We ran RPBE ΔSCF on r2SCAN+rVV10 geometries on a surface Mo atom (bonded to O and 10 Mo, and to O of the adsorbate; 1.1 Å below the adsorbate-free surface's top heavy atom) beside intact adsorbed BuOH on Mo(110) with half a monolayer of O adsorbed at three-fold hollows in a (2×1) pattern (surface coverage 0.89 nm⁻²) (remark: its lab check passed, but had no case like this) and found that its Mo 3d5/2 core-electron binding energy (CEBE) from E_F on a scale anchored to one measured line is 228.14 eV and its molybdenum 3d5/2 core-electron binding energy shift (ΔCEBE) from the same level in the substrate is 0.25 eV.